* hexagonal perovskite Ba5Nb4O15: DFT-r2SCAN energy given off on taking up solid Si 1.42 eV per Si atom, mass that the first step takes up as Si 2.6 %
* double perovskite Ba2LuTaO6: DFT-r2SCAN energy given off on taking up solid Si 0.60 eV per Si atom, mass that the first step takes up as Si 7.2 %